Calculated properties

MgCdS2 in R-3m by r2SCAN -> vibrational free energy (50 K) 33 meV/atom, vibrational free energy (100 K) 30 meV/atom, vibrational free energy (200 K) 13 meV/atom, vibrational free energy (298 K) -15 meV/atom, vibrational free energy (600 K) -143 meV/atom, vibrational free energy (1000 K) -372 meV/atom
calcium scandium tantalum oxide (Ca2ScTaO6) in #14 by r2SCAN -> vibrational free energy (50 K) 63 meV/atom, vibrational free energy (100 K) 62 meV/atom, vibrational free energy (200 K) 53 meV/atom, vibrational free energy (298 K) 37 meV/atom, vibrational free energy (600 K) -50 meV/atom, vibrational free energy (1000 K) -222 meV/atom
HfZrS4 in C2/m by r2SCAN+rVV10 -> vibrational free energy (50 K) 40 meV/atom, vibrational free energy (100 K) 36 meV/atom, vibrational free energy (200 K) 21 meV/atom, vibrational free energy (298 K) -4 meV/atom, vibrational free energy (600 K) -124 meV/atom, vibrational free energy (1000 K) -340 meV/atom
monoclinic GeSiON<sub>2</sub> in No. 4 by r2SCAN -> vibrational free energy (50 K) 100 meV/atom, vibrational free energy (100 K) 99 meV/atom, vibrational free energy (200 K) 94 meV/atom, vibrational free energy (298 K) 83 meV/atom, vibrational free energy (600 K) 21 meV/atom, vibrational free energy (1000 K) -112 meV/atom
hambergite (Be<sub>2</sub>BO<sub>4</sub>H) by r2SCAN -> vibrational free energy (50 K) 146 meV/atom, vibrational free energy (100 K) 146 meV/atom, vibrational free energy (200 K) 143 meV/atom, vibrational free energy (298 K) 136 meV/atom, vibrational free energy (600 K) 91 meV/atom, vibrational free energy (1000 K) -14 meV/atom
monoclinic Ba<sub>2</sub>SiTe<sub>2</sub>Se<sub>2</sub> in No. 11 by r2SCAN+rVV10 -> vibrational free energy (50 K) 24 meV/atom, vibrational free energy (100 K) 16 meV/atom, vibrational free energy (200 K) -12 meV/atom, vibrational free energy (298 K) -52 meV/atom, vibrational free energy (600 K) -216 meV/atom, vibrational free energy (1000 K) -493 meV/atom
orthorhombic Mn<sub>3</sub>B<sub>4</sub> in No. 71 by r2SCAN -> vibrational free energy (50 K) 85 meV/atom, vibrational free energy (100 K) 85 meV/atom, vibrational free energy (200 K) 80 meV/atom, vibrational free energy (298 K) 69 meV/atom, vibrational free energy (600 K) 5 meV/atom, vibrational free energy (1000 K) -134 meV/atom
maricite-type FeNaPO<sub>4</sub> by r2SCAN+U -> vibrational free energy (50 K) 81 meV/atom, vibrational free energy (100 K) 80 meV/atom, vibrational free energy (200 K) 72 meV/atom, vibrational free energy (298 K) 57 meV/atom, vibrational free energy (600 K) -23 meV/atom, vibrational free energy (1000 K) -181 meV/atom
tetragonal ZrCdLi<sub>2</sub>F<sub>8</sub> in No. 82 by r2SCAN -> vibrational free energy (50 K) 55 meV/atom, vibrational free energy (100 K) 53 meV/atom, vibrational free energy (200 K) 43 meV/atom, vibrational free energy (298 K) 24 meV/atom, vibrational free energy (600 K) -71 meV/atom, vibrational free energy (1000 K) -255 meV/atom
orthorhombic SnCrAuSe<sub>3</sub> in No. 63 by r2SCAN -> vibrational free energy (50 K) 24 meV/atom, vibrational free energy (100 K) 17 meV/atom, vibrational free energy (200 K) -8 meV/atom, vibrational free energy (298 K) -44 meV/atom, vibrational free energy (600 K) -200 meV/atom, vibrational free energy (1000 K) -467 meV/atom
cubic Au<sub>3</sub>Tb<sub>3</sub>Sb<sub>4</sub> in No. 220 by r2SCAN -> vibrational free energy (50 K) 18 meV/atom, vibrational free energy (100 K) 10 meV/atom, vibrational free energy (200 K) -19 meV/atom, vibrational free energy (298 K) -60 meV/atom, vibrational free energy (600 K) -231 meV/atom, vibrational free energy (1000 K) -517 meV/atom
CaCoTeO6 in C2 by r2SCAN+U -> vibrational free energy (50 K) 76 meV/atom, vibrational free energy (100 K) 74 meV/atom, vibrational free energy (200 K) 67 meV/atom, vibrational free energy (298 K) 54 meV/atom, vibrational free energy (600 K) -22 meV/atom, vibrational free energy (1000 K) -177 meV/atom
cubic Cr<sub>4</sub>ZnCuS<sub>8</sub> in No. 216 by r2SCAN -> vibrational free energy (50 K) 44 meV/atom, vibrational free energy (100 K) 42 meV/atom, vibrational free energy (200 K) 30 meV/atom, vibrational free energy (298 K) 9 meV/atom, vibrational free energy (600 K) -98 meV/atom, vibrational free energy (1000 K) -298 meV/atom
6R-PbI<sub>2</sub> by r2SCAN+rVV10 -> vibrational free energy (50 K) 8 meV/atom, vibrational free energy (100 K) -4 meV/atom, vibrational free energy (200 K) -46 meV/atom, vibrational free energy (298 K) -99 meV/atom, vibrational free energy (600 K) -309 meV/atom, vibrational free energy (1000 K) -647 meV/atom
rhombohedral ordered Mg<sub>0.5</sub>Hg<sub>0.5</sub>Se in No. 160 by r2SCAN+rVV10 -> vibrational free energy (50 K) 25 meV/atom, vibrational free energy (100 K) 18 meV/atom, vibrational free energy (200 K) -9 meV/atom, vibrational free energy (298 K) -47 meV/atom, vibrational free energy (600 K) -207 meV/atom, vibrational free energy (1000 K) -479 meV/atom
tetragonal ULaO<sub>2</sub>Cl<sub>2</sub> in No. 99 by r2SCAN+U -> vibrational free energy (50 K) 39 meV/atom, vibrational free energy (100 K) 36 meV/atom, vibrational free energy (200 K) 19 meV/atom, vibrational free energy (298 K) -7 meV/atom, vibrational free energy (600 K) -130 meV/atom, vibrational free energy (1000 K) -352 meV/atom
rhombohedral K<sub>3</sub>CO<sub>3</sub>F in No. 167 by r2SCAN -> vibrational free energy (50 K) 68 meV/atom, vibrational free energy (100 K) 65 meV/atom, vibrational free energy (200 K) 49 meV/atom, vibrational free energy (298 K) 25 meV/atom, vibrational free energy (600 K) -85 meV/atom, vibrational free energy (1000 K) -285 meV/atom
HfS2 in Fd-3m by r2SCAN -> vibrational free energy (50 K) 38 meV/atom, vibrational free energy (100 K) 35 meV/atom, vibrational free energy (200 K) 18 meV/atom, vibrational free energy (298 K) -8 meV/atom, vibrational free energy (600 K) -130 meV/atom, vibrational free energy (1000 K) -351 meV/atom
monoclinic SrSi<sub>7</sub>N<sub>10</sub> in No. 7 by r2SCAN -> vibrational free energy (50 K) 108 meV/atom, vibrational free energy (100 K) 107 meV/atom, vibrational free energy (200 K) 102 meV/atom, vibrational free energy (298 K) 92 meV/atom, vibrational free energy (600 K) 35 meV/atom, vibrational free energy (1000 K) -90 meV/atom
CuMg2(AsO4)2 in P-1 by r2SCAN -> vibrational free energy (50 K) 77 meV/atom, vibrational free energy (100 K) 75 meV/atom, vibrational free energy (200 K) 68 meV/atom, vibrational free energy (298 K) 53 meV/atom, vibrational free energy (600 K) -26 meV/atom, vibrational free energy (1000 K) -184 meV/atom
Sr2BiGaSe5 in Cmc21 by r2SCAN+rVV10 -> vibrational free energy (50 K) 22 meV/atom, vibrational free energy (100 K) 16 meV/atom, vibrational free energy (200 K) -10 meV/atom, vibrational free energy (298 K) -48 meV/atom, vibrational free energy (600 K) -206 meV/atom, vibrational free energy (1000 K) -477 meV/atom
tetragonal Nd<sub>4</sub>Si<sub>2</sub>O<sub>7</sub>Se<sub>3</sub> in No. 141 by r2SCAN -> vibrational free energy (50 K) 62 meV/atom, vibrational free energy (100 K) 60 meV/atom, vibrational free energy (200 K) 46 meV/atom, vibrational free energy (298 K) 25 meV/atom, vibrational free energy (600 K) -77 meV/atom, vibrational free energy (1000 K) -268 meV/atom
GaAlCr2O6 in R3 by r2SCAN+U -> vibrational free energy (50 K) 81 meV/atom, vibrational free energy (100 K) 80 meV/atom, vibrational free energy (200 K) 76 meV/atom, vibrational free energy (298 K) 65 meV/atom, vibrational free energy (600 K) 0.0 meV/atom, vibrational free energy (1000 K) -141 meV/atom
rhombohedral BiRbTe<sub>2</sub> in No. 166 by r2SCAN+rVV10 -> vibrational free energy (50 K) 12 meV/atom, vibrational free energy (100 K) 3 meV/atom, vibrational free energy (200 K) -33 meV/atom, vibrational free energy (298 K) -81 meV/atom, vibrational free energy (600 K) -272 meV/atom, vibrational free energy (1000 K) -585 meV/atom
monoclinic ZnCaP in No. 12 by r2SCAN -> vibrational free energy (50 K) 34 meV/atom, vibrational free energy (100 K) 31 meV/atom, vibrational free energy (200 K) 15 meV/atom, vibrational free energy (298 K) -12 meV/atom, vibrational free energy (600 K) -137 meV/atom, vibrational free energy (1000 K) -363 meV/atom
rhombohedral PdMgLa<sub>2</sub>O<sub>6</sub> in No. 148 by r2SCAN -> vibrational free energy (50 K) 61 meV/atom, vibrational free energy (100 K) 59 meV/atom, vibrational free energy (200 K) 48 meV/atom, vibrational free energy (298 K) 30 meV/atom, vibrational free energy (600 K) -64 meV/atom, vibrational free energy (1000 K) -244 meV/atom
orthorhombic ordered Hg<sub>0.5</sub>Zn<sub>0.5</sub>Te in No. 31 by r2SCAN+rVV10 -> vibrational free energy (50 K) 17 meV/atom, vibrational free energy (100 K) 8 meV/atom, vibrational free energy (200 K) -24 meV/atom, vibrational free energy (298 K) -68 meV/atom, vibrational free energy (600 K) -248 meV/atom, vibrational free energy (1000 K) -546 meV/atom
tetragonal Ga<sub>2</sub>MgTe<sub>4</sub> in No. 82 by r2SCAN+rVV10 -> vibrational free energy (50 K) 24 meV/atom, vibrational free energy (100 K) 18 meV/atom, vibrational free energy (200 K) -8 meV/atom, vibrational free energy (298 K) -45 meV/atom, vibrational free energy (600 K) -201 meV/atom, vibrational free energy (1000 K) -468 meV/atom
rhombohedral Cu<sub>2</sub>O<sub>3</sub> in No. 167 by r2SCAN -> vibrational free energy (50 K) 68 meV/atom, vibrational free energy (100 K) 67 meV/atom, vibrational free energy (200 K) 61 meV/atom, vibrational free energy (298 K) 48 meV/atom, vibrational free energy (600 K) -29 meV/atom, vibrational free energy (1000 K) -187 meV/atom
MgCu2-type Al<sub>2</sub>Sr by r2SCAN -> vibrational free energy (50 K) 31 meV/atom, vibrational free energy (100 K) 28 meV/atom, vibrational free energy (200 K) 10 meV/atom, vibrational free energy (298 K) -18 meV/atom, vibrational free energy (600 K) -149 meV/atom, vibrational free energy (1000 K) -381 meV/atom
SrNi2Al9 in P6/mmm by r2SCAN -> vibrational free energy (50 K) 42 meV/atom, vibrational free energy (100 K) 40 meV/atom, vibrational free energy (200 K) 27 meV/atom, vibrational free energy (298 K) 4 meV/atom, vibrational free energy (600 K) -107 meV/atom, vibrational free energy (1000 K) -313 meV/atom
orthorhombic Fe<sub>2</sub>ScSi<sub>2</sub> in No. 57 by r2SCAN -> vibrational free energy (50 K) 51 meV/atom, vibrational free energy (100 K) 50 meV/atom, vibrational free energy (200 K) 40 meV/atom, vibrational free energy (298 K) 22 meV/atom, vibrational free energy (600 K) -73 meV/atom, vibrational free energy (1000 K) -256 meV/atom